First-principles data

- trigonal Ge3Si2C (P3m1), biaxially strained by +0.5% in the (10-10) plane: DFT-HSE06 calculated band gap 0.00 eV
- cubic VW3 (Fm-3m): r²SCAN+D3(BJ) calculated band gap 0.00 eV
- monoclinic PdAu (C2/m): DFT-HSE06 calculated band gap 0.00 eV
- LuGaF6 (R-3): DFT-HSE06 calculated band gap 8.78 eV
- monoclinic Ag3AsS2Te2 (C2), in the unit cell of Ag3SbS2Te2: HISS calculated band gap 1.27 eV
- trigonal Mg2CdO3 (P-3m1), 4 GPa: DFT-PBEsol calculated band gap 2.15 eV
- rhombohedral Sc2CS (R3m), biaxially strained by -1% in the (0001) plane: r²SCANh calculated band gap 0.96 eV
- trigonal MgCd2S2Te (P3m1): GW (G0W0 from PBE) calculated band gap 0.79 eV